Compound	Space group	System	Theory	Remark	Magnetization M [Bohr magnetons per atom]
PuCl3	P63/m, #176	(0001) facet, film thickness 4.2 Å	GGA-PBEsol	-	1.25
FeCo3Pd2	P-3m1	(10-10) surface, 6.8 Å film	HSE06	-	1.66
CoPt2Ni4	R3m, #160	(11-20) facet, film thickness 3.9 Å	GGA-PBEsol	-	0.85
CsVSe2	C2/c, #15	-	HSE06	-	0.50
Cs2ReFBr5	I4mm, #107	(100) facet, film thickness 7.5 Å	HISS	not the ground state	0.33
CaMnFeSi2	I-4m2	(100) surface, 3.8 Å film	BLYP	doubtful	0.97
NbMnFeAl	F-43m	(110) surface, 8.3 Å film	LDA	-	0.42
Li2UTe3	C2/m, #12	(010) facet, film thickness 6.4 Å	GGA-PBEsol	-	0.33